Calculations on Ge4 S1 Sn1 Te4 [R-3m] with PET-OMAD-S (machine-learned potential) yield an elastic constant C44 of 49.71 GPa, an isotropic Poisson ratio (VRH) of 0.271, a longitudinal sound speed in the polycrystalline material of 3.793 km s⁻¹, a polycrystalline shear wave velocity of 2.126 km s⁻¹ and a Debye temperature ΘD from the average sound velocity of 240.4 K.

With Stillinger-Weber (force field), we obtain for Cd3 Hg2 Te6 Zn1 [P3m1] an elastic constant C44 of 15.48 GPa, an isotropic Poisson ratio (VRH) of 0.322, a longitudinal sound speed in the polycrystalline material of 3.222 km s⁻¹, a polycrystalline shear wave velocity of 1.651 km s⁻¹ and a Debye temperature ΘD from the average sound velocity of 171.9 K.

With GGA-PBEsol, we obtain for As4 Hg1 Mg1 Pb2 [I-4] (with the lattice vectors of MgHgSn2As4) an elastic constant C44 of 21.81 GPa, an isotropic Poisson ratio (VRH) of 0.379, a longitudinal sound speed in the polycrystalline material of 3.409 km s⁻¹, a polycrystalline shear wave velocity of 1.505 km s⁻¹ and a Debye temperature ΘD from the average sound velocity of 166.8 K.

With PET-OMat-S (machine-learned potential), we obtain for C3 Cr5 Ga2 [R-3m] an elastic constant C44 of 123.7 GPa, an isotropic Poisson ratio (VRH) of 0.233, a longitudinal sound speed in the polycrystalline material of 6.872 km s⁻¹, a polycrystalline shear wave velocity of 4.053 km s⁻¹ and a Debye temperature ΘD from the average sound velocity of 606.9 K.

Calculations on ScCuSe2 [R-3m] with r²SCAN yield an elastic constant C44 of 0.51 GPa.

Calculations on indium selenide bromide [P63mc] with DFT-LDA (remark: doubtful: the cell is unstable against strain in DFT) yield an elastic constant C44 of 7.09 GPa and an isotropic Poisson ratio (VRH) of 0.318.

With SevenNet-0 (machine-learned potential), we obtain for Pt2Cu3 [I4/mmm] an elastic constant C44 of 80.18 GPa, an isotropic Poisson ratio (VRH) of 0.372, a longitudinal sound speed in the polycrystalline material of 4.060 km s⁻¹, a polycrystalline shear wave velocity of 1.833 km s⁻¹ and a Debye temperature ΘD from the average sound velocity of 258.1 K.

With r²SCAN, we obtain for Ni2 O6 Sr1 [P-31m] (with the lattice vectors of SrPt2O6) an elastic constant C44 of 27.92 GPa and a maximum local spin moment of 0.287 Bohr magnetons.

With PET-MAD-S 1.6+D3(BJ) (machine-learned potential), we obtain for Al5 C3 N1 [P63mc] an elastic constant C44 of 105.9 GPa, an isotropic Poisson ratio (VRH) of 0.211, a longitudinal sound speed in the polycrystalline material of 10.10 km s⁻¹, a polycrystalline shear wave velocity of 6.111 km s⁻¹ and a Debye temperature ΘD from the average sound velocity of 899.2 K.

Calculations on Cl2 F2 K1 Ti1 [P4/mmm] with MACE-MPA-0 (machine-learned potential) yield an elastic constant C44 of 5.50 GPa and an isotropic Poisson ratio (VRH) of 0.334.

With MACE-MPA-0 (machine-learned potential), we obtain for ZrFeNi6 [P4/mmm] an elastic constant C44 of 112.3 GPa, an isotropic Poisson ratio (VRH) of 0.308, a longitudinal sound speed in the polycrystalline material of 6.011 km s⁻¹, a polycrystalline shear wave velocity of 3.169 km s⁻¹ and a Debye temperature ΘD from the average sound velocity of 456.9 K.

With SevenNet-0 (machine-learned potential), we obtain for Zr3Ge2SiN8 [R3m] an elastic constant C44 of 80.22 GPa, an isotropic Poisson ratio (VRH) of 0.347, a longitudinal sound speed in the polycrystalline material of 7.319 km s⁻¹, a polycrystalline shear wave velocity of 3.543 km s⁻¹ and a Debye temperature ΘD from the average sound velocity of 521.2 K.

Calculations on Mn1 S1 Te1 [F-43m] with HSE yield an elastic constant C44 of 52.24 GPa, an isotropic Poisson ratio (VRH) of 0.244, a longitudinal sound speed in the polycrystalline material of 4.599 km s⁻¹, a polycrystalline shear wave velocity of 2.677 km s⁻¹ and a Debye temperature ΘD from the average sound velocity of 333.6 K.

Calculations on Ni2 Ta3 [I4/mmm] with MACE-MPA-0 (machine-learned potential) yield an elastic constant C44 of 88.59 GPa and an isotropic Poisson ratio (VRH) of 0.318.

With r²SCAN, we obtain for Cs1 Gd4 Rb3 Se8 [R-3m] an elastic constant C44 of 23.05 GPa, a maximum local spin moment of 7.024 Bohr magnetons, an isotropic Poisson ratio (VRH) of 0.247, a longitudinal sound speed in the polycrystalline material of 3.573 km s⁻¹, a polycrystalline shear wave velocity of 2.072 km s⁻¹ and a Debye temperature ΘD from the average sound velocity of 215.7 K.

Calculations on Fe6 Ge6 Re1 [P6/mmm] with PET-OMat-S (machine-learned potential) yield an elastic constant C44 of 68.80 GPa, an isotropic Poisson ratio (VRH) of 0.256, a longitudinal sound speed in the polycrystalline material of 4.803 km s⁻¹, a polycrystalline shear wave velocity of 2.752 km s⁻¹ and a Debye temperature ΘD from the average sound velocity of 383.5 K.